Relaxed structures from a DFT study of a free-standing 0.47 nm diameter [100] nanowire of ScAl (Pm-3m); 3 atoms per repeat

They can include metastable forms, forms that only their symmetry keeps from distorting, and reference structures, such as a clean host or a free molecule. Many lattices were held, and may come from another functional.

A wire (2 Al and 1 Sc atoms), relaxed in PBEsol:
3
Lattice="3.3735 0 0 0 14.6 0 0 -7.3 12.644" pbc="T F F"
Al 0 3.106 4.942
Sc 1.687 4.738 6.322
Al 0 3.106 7.702

A wire (2 Al and 1 Sc atoms), relaxed in r2SCAN:
3
Lattice="3.3735 0 0 0 14.6 0 0 -7.3 12.644" pbc="T F F"
Al 0 3.112 4.925
Sc 1.687 4.726 6.322
Al 0 3.112 7.719

A wire (2 Al and 1 Sc atoms, net moment 0.8 μB), relaxed in r2SCAN:
3
Lattice="3.3735 0 0 0 14.6 0 0 -7.3 12.644" pbc="T F F"
Al 0 3.095 4.938
Sc 1.687 4.76 6.322
Al 0 3.095 7.706
